Calculated properties

rev-vdW-DF2 run on As2 Au1 Cs3 K2, (11-20) thin film, about 9 Å thick, orientation given in the ordered crystal's axes, with silver in place of the outermost gold finished: IP = 2.71 eV
DFT-HSE06 run on Fe1 Ga3 Nb2 (10-10) surface (space group P6_3/mmc, no. 194), d_slab = 8.7 Å (remark: doubtful) finished: maximum site-projected spin moment = 2.758 Bohr magnetons
DFT-PBEsol run on α″-Fe8N (101) surface, d_slab = 16.5 Å finished: near-Fermi-level density of states (DOS, window half-width ≈ 0.2 eV) = 0.854 states/eV per atom, spin polarization near the Fermi level = -18.88 %, maximum site-projected spin moment = 2.865 Bohr magnetons
HSE12s run on U2 W1 (100) surface (space group I4/mmm, no. 139), d_slab = 5.1 Å finished: near-Fermi-level density of states (DOS, window half-width ≈ 0.2 eV) = 0.977 states/eV per atom
PET-OMat-S (machine-learned potential) run on Ni1 P2 W1 (10-10) surface (space group P6_3/mmc, no. 194), d_slab = 14.4 Å finished: surface energy = 1.50 J m⁻²
DFT-PBEsol run on ordered Sc0.625Al0.375N (space group P4mm, no. 99), neutral vacant N site (site 5 of 6), simulation box of 32 atoms (remark: doubtful: the moment doesn't fit the electron count, so bands are partly filled on this k-mesh) finished: total spin magnetic moment of the cell = 0.503 Bohr magnetons, maximum site-projected spin moment = 0.047 Bohr magnetons
DFT (LDA) run on Co1 P1 Pd1 (space group P4/nmm, no. 129) (remark: doubtful: it includes the strain energy of another functional's geometry) finished: heat of formation = -0.70 eV per atom
PET-MAD-S 1.6 (machine-learned potential) run on Co1 Ni2 Se4 (001) surface (space group C2/m, no. 12), d_slab = 5.3 Å finished: surface energy = 0.81 J m⁻²
DFT-r2SCAN run on Al1 As2 In5 Sb4 (space group Pm, no. 6) finished: a-axis lattice constant = 7.759 Å, lattice parameter b = 4.487 Å, cell parameter along the c axis = 10.98 Å
BEEF-vdW run on Cu2Te2O5Cl2 (space group P-4), Br substituting for Cl, 1 in 8 (remark: not the ground state) finished: calculated maximum bandgap in the neighbourhood of the Fermi energy = 1.399 eV, calculated HOMO-LUMO gap = 0.364 eV
DFT-PBEsol run on L12 LaSn3 (space group Pm-3m), neutral Sn vacancy, 32-atom cell, Sn-rich finished: energy of formation = 0.91 eV
HISS run on Cs3 Gd4 Rb1 Se8 (space group R-3m, no. 166) finished: harmonic mean of the directional hole effective masses = 0.437 m_e, maximum zone-centre phonon frequency ω_max of the modelled cell = 173.9 cm^-1, maximum site-projected spin moment = 7.037 Bohr magnetons, mixing energy relative to RbGdSe2 and CsGdSe2 in the R-3m structure = 3.614 meV/atom
DFT-r2SCAN run on Ba1 Cu1 Si1 (11-20) surface (space group P-6m2, no. 187), d_slab = 10.3 Å finished: workfunction = 2.82 eV
DFT-HSE06 run on In8 N1 P7 (space group P3m1, no. 156) (remark: doubtful: it includes the strain energy of another functional's geometry) finished: heat of formation = -0.23 eV per atom
r2SCAN+rVV10 run on Bi5 La3 Mg1 (space group P6_3/mcm, no. 193), Ge replacing Bi (8-fold site), 1 out of 20 finished: substitution energy E_sub = 0.87 eV
BEEF-vdW run on Ag4 La1 Zn8 (space group C2/m, no. 12) finished: near-Fermi-level density of states (DOS, window half-width ≈ 0.4 eV) = 0.465 states/eV per atom
DFT-r2SCAN run on Bi2 O3 (010) surface (space group Pbcn, no. 60), d_slab = 7.8 Å finished: IP = 5.01 eV
rVV10 run on Mo1 S3 Te1 V1 (space group P3m1, no. 156), Sb replacing Mo (3-fold site), 1 out of 6 finished: a-axis lattice constant = 3.329 Å, cell parameter along the c axis = 25.60 Å, average distance from the dopant site to its 3 nearest neighbors = 2.502 Å, per-atom volume change ΔV/V_0 = 2.215 %
r2SCAN+SOC run on S5 Sc5 Se1 (010) surface (space group P-1, no. 2), d_slab = 10.9 Å finished: near-Fermi-level density of states (DOS, window half-width ≈ 0.2 eV) = 0.379 states/eV per atom
DFT-PBEsol run on Ag1 Cu1 Si2 Sr1 (space group I-4m2, no. 119), Pb replacing Si, 1 out of 10 finished: near-Fermi-level density of states (DOS, window half-width ≈ 0.4 eV) = 0.328 states/eV per atom
DFT-r2SCAN run on Hg3 Pb3 S5 Se1 (space group Cm, no. 8) finished: average bond length from S to its 3 closest atoms = 2.671 Å
r2SCAN+SOC run on Nb1 Rh5 Si1 (space group P4/mmm, no. 123) finished: near-Fermi-level density of states (DOS, window half-width ≈ 0.4 eV) = 0.683 states/eV per atom
MACE-MPA-0 (machine-learned potential) run on Cd6 Hg1 Se3 Te4 (space group Imm2, no. 44), S replacing Te (site 1 of 4), 1 out of 8 finished: substitution energy E_sub = -0.25 eV
WC run on Br5 Cl1 K2 S1 (space group I4mm, no. 107) (remark: doubtful) finished: harmonic mean of the directional hole effective masses = 0.916 m_e